Calculations on the etch step (*C)3Si(OH) + HF(g) + H2O(g) → (*C)3SiF + H2O(g) + H2O(g) (HF replacing OH, with H2O as the proton's relay) on OH-terminated 4H-SiC(0001) (one OH per surface Si atom) (computational cell spanning 0.98 nm² in the surface plane) with HSE06-D3(BJ)//r2SCAN+rVV10 with a ωB97M-V cluster correction (remark: r2SCAN+rVV10 missed its lab check on barriers; on the hexagonally stacked one of this polytype's two terraces) yield a forward barrier from the adsorbed state of 1.62 eV, a relative TS energy (separated reactants = 0) of 0.70 eV and a ΔE‡_rev (adsorbed products → TS) of 1.84 eV.

Calculations on the reaction Mg-O-H* + Hf(NMe2)4 → Mg-O-Hf(NMe2)3* + HNMe2 (next cycle's ligand exchange; following O-H* + MgCp2 → O-Mg(C5H5)* + CpH and then O-Mg(C5H5)* + H2O → O-Mg(OH)* + CpH; the grafted Mg is bonded to two O and one OH of the surface) on OH-terminated α-cristobalite SiO₂(101), 4.9 single SiOH/nm² (cell cross-section 1.63 nm² parallel to the surface) with HSE06-D3(BJ)//r2SCAN+rVV10 (remark: r2SCAN+rVV10 missed its lab check on barriers; a barrierless path may exist; a lower path may exist; other bonds change too; the reference surface relaxed to a lower form) yield an Ea (relative to the adsorbed state) of 0.63 eV.

Calculations on the reaction O-H* + Hf(OtBu)4 → O-Hf(OtBu)3* + tBuOH (first ligand exchange) on hydroxylated monoclinic HfO₂(-111) with 2.3 terminal and 2.3 bridging OH/nm² (cell cross-section 1.31 nm² parallel to the surface) with rev-vdW-DF2//r2SCAN+rVV10 (remark: r2SCAN+rVV10 missed its lab check on barriers; a higher saddle may lie on the way; crowded by its periodic images) yield an Ea (relative to the adsorbed state) of 0.94 eV, a saddle-point energy relative to the separated reactants of -1.58 eV and a ΔE‡_rev (adsorbed products) of 0.37 eV.

Calculations on the reaction Si-H* + Hf(NEtMe)4 → Si-Hf(NEtMe)3* + HNEtMe (ligand exchange on a hydrogen-ended surface) on Si(111), with one H on each top Si atom (cell cross-section 1.15 nm² parallel to the surface) with HSE06-D3(BJ)//r2SCAN+rVV10 (remark: not checked against measurements; crowded by its periodic images) yield an Ea (relative to the adsorbed state) of 0.62 eV, a saddle-point energy relative to the separated reactants of -0.30 eV and a ΔE‡_rev (adsorbed products) of 0.32 eV.

With r2SCAN+rVV10, we obtain for the reaction Mo(CO)5* + H2 → Mo(CO)5(H2) (which leaves the surface) on β-Si3N4(0001) with 6.0 OH and 6.0 NH per nm², carrying the product of Mo(CO)6 → Mo(CO)5* + CO (cell footprint 1.50 nm²) (remark: not checked against measurements; the saddle may be that of another motion; the slab has a lower form) an activation energy Ea referenced to the adsorbed state of 0.64 eV and an ETS − E(separated reactants) of 0.55 eV.

With HSE06-D3(BJ)//r2SCAN+rVV10, we obtain for the reaction Ge (second layer) + Si (top layer) → Ge (top layer) + Si (second layer) (direct exchange between the top two layers; the two bonded atoms swap places directly, with no adatom or vacancy to help) on H-covered Si(001)-2×1, strained by −1.5% in its plane (2.29 nm² cell) (remark: not checked against measurements; a spin crossing wasn't calculated; a structure isn't fully relaxed) an activation barrier of 3.59 eV and a reverse barrier of 3.50 eV.

Calculations on the reaction aniline → C6H7N* (in which its C bonds to the surface's O) on Ru(0001) with a (2×2) overlayer of 0.25 ML O in hcp hollow sites (cell footprint 1.01 nm²) with RPBE//r2SCAN+rVV10 (remark: r2SCAN+rVV10 missed its lab check on barriers) yield an activation energy Ea referenced to the adsorbed state of 1.78 eV and an ETS − E(separated reactants) of 1.48 eV.

With RPBE//r2SCAN+rVV10, we obtain for the reaction P (adatom) + Si (top layer) → P (top layer) + Si (adatom) (an adatom's exchange into the top layer) on clean Si(001)-2×1 (2.36 nm² cell) (remark: not checked against measurements; a bare dimer is flat rather than buckled in some state; a lower path may exist; a structure isn't fully relaxed; its electronic state is in doubt; the path was followed in a higher electronic state) an activation barrier of 1.82 eV and a reverse barrier of 1.28 eV.

With rev-vdW-DF2//r2SCAN+rVV10, we obtain for the reaction OH* + tBuCOOH → O2CtBu* + H2O (tBuCOOH = pivalic acid) on amorphous Al2O3 with 7.2 OH per nm² (1.11 nm² cell) (remark: r2SCAN+rVV10 missed its lab check on barriers; includes a surface proton's move; one patch of a glass that a learned potential made; the slab has a lower form) an activation energy Ea referenced to the adsorbed state of 0.40 eV.

Calculations on the etch step *AlBr + *Br → AlBr2(g) (the Al is an adatom, and takes Br from the terrace) on Al(111) with 0.9×10¹⁴ cm⁻² Br adsorbed on the terrace (simulation cell with a 1.10 nm² cross-section parallel to the surface) with rev-vdW-DF2//r2SCAN+rVV10 (remark: not checked against measurements; the saddle may be that of another motion) yield an activation barrier of 0.04 eV and a barrier for the reverse step, starting from the adsorbed products of 0.31 eV.

With PBE0-D3(BJ) on r2SCAN+rVV10 geometries, we obtain for the reaction P-O + NH3 → P-NH2 + H-O of one molecule with one P-O bond in BPSG with an atomic ratio B:P:Si = 3:2:14 (modeled as Si₂₈B₆P₄O₇₅) (for one reaction site picked to give a low-energy transition state, where O joining 1 B and 1 P at 110° is displaced from P bonded to 4 O, breaking a 1.56 Å bond) (remark: barely checked against measurements; the glass is a bond-switching model; other bonds change too; probably about 0.2 eV too low, to judge by coupled cluster on molecules; the highest of 2 saddles) an activation barrier ΔE‡ referenced to the molecule's most stable precursor state at the bond of 1.30 eV.

With RPBE//r2SCAN+rVV10, we obtain for the reaction O-H* + SiMe3(NMe2) → O-SiMe3* + HNMe2 (SiMe3(NMe2) = (dimethylamino)trimethylsilane) on O-terminated TiN(111) with 1 ML O on the sites of the next N layer and H on 1/3 of the O atoms (cell footprint 0.93 nm²) (remark: r2SCAN+rVV10 missed its lab check on barriers; a higher saddle may lie on the way) an activation energy Ea referenced to the adsorbed state of 1.92 eV and an ETS − E(separated reactants) of 1.97 eV.

With rev-vdW-DF2 on r2SCAN+rVV10 geometries, we obtain for the reaction Si-CH3 + NH3 → Si-NH2 + CH4 of one molecule with one Si-CH3 bond in hydrogenated amorphous silicon carbonitride (SiCN:H) with 39% H (modelled as Si36N22C28H54) (mean over 3 typical bonds) (remark: barely checked against measurements; the glass is a bond-switching model; probably about 0.2 eV too low, to judge by coupled cluster on molecules; at some sites it includes the molecule's move from another atom, where it may react more easily) an activation barrier ΔE‡ referenced to the molecule's most stable precursor state at the bond of 1.21 eV.

Calculations on the reaction O-H* + MoO2Cl2 → O-MoO2Cl* + HCl (first ligand exchange) on hydroxylated β-Ga₂O₃(010) with a terminal-OH coverage of 5.8 per nm² and a bridging-OH coverage of 5.8 per nm² (cell cross-section 1.37 nm² parallel to the surface) with rev-vdW-DF2//r2SCAN+rVV10 (remark: r2SCAN+rVV10 missed its lab check on barriers; a higher saddle may lie on the way) yield an Ea (relative to the adsorbed state) of 0.86 eV, a saddle-point energy relative to the separated reactants of -0.45 eV and a ΔE‡_rev (adsorbed products) of 0.59 eV.

Calculations on the reaction O-H* + O-TiCl3* → (O)2TiCl2* + HCl (later ligand exchange; following O-H* + TiCl4 → O-TiCl3* + HCl; the grafted Ti is bonded to one O and one OH of the surface) on hydroxylated anatase TiO₂(001) (4.7 terminal OH nm⁻²) (cell cross-section 1.28 nm² parallel to the surface) with RPBE//r2SCAN+rVV10 (remark: r2SCAN+rVV10 missed its lab check on barriers) yield an activation barrier of -0.07 eV, a ΔE‡_rev (adsorbed products) of 0.43 eV and an overall reaction barrier, maximum energy rise from any state to a subsequent state, including product desorption of 0.00 eV.